Ir3Co5 [Fmm2] (-2.4% biaxial strain in the (100) plane) was studied in PBEsol, where its unit-cell parameter a equals 5.298 Å, its cell parameter along the b axis equals 8.099 Å, its c-axis lattice parameter equals 8.641 Å, its density equals 15.61 g cm⁻³, its mean nearest-neighbor separation equals 2.476 Å and its smallest first-neighbour distance of iridium equals 2.462 Å.

Within PBEsol, cubic ZrO2 (under 16 GPa pressure) is found to have a unit-cell parameter a of 4.960 Å, a density of 6.706 g cm⁻³, a mean nearest-neighbor separation of 2.148 Å, a smallest first-neighbour distance of zirconium of 2.148 Å, a distance from zirconium to the furthest atom in its first coordination sphere of 2.148 Å and a ΔV/V_0 of -5.433 %. Experimentally, ZrO2 (cubic, Fm-3m) at ambient pressure has a = 5.11 Å and a density of 5.89 g/cm³ (single crystal, synthetic gem cubic zirconia).

Within rev-vdW-DF2, ordered Mo0.5W0.5Te2 [C2/m] (uniaxial strain ∥ [010]: +1.2%) is found to have a unit-cell parameter a of 28.75 Å, a cell parameter along the b axis of 3.578 Å, a c-axis lattice parameter of 6.110 Å, a density of 8.546 g cm⁻³, a mean nearest-neighbor separation of 2.731 Å and a smallest first-neighbour distance of tungsten of 2.731 Å.

SbSI [P21/m] (uniaxial strain ∥ [100]: -1%) was studied in PBE+D3(BJ), where its unit-cell parameter a equals 9.205 Å, its cell parameter along the b axis equals 4.050 Å, its c-axis lattice parameter equals 10.14 Å, its density equals 4.934 g cm⁻³, its mean nearest-neighbor separation equals 2.725 Å and its smallest first-neighbour distance of iodine equals 3.117 Å. Experiment gives unstrained SbSI (Pnma) a density of 5.33 g/cm³ (308 K, X-ray).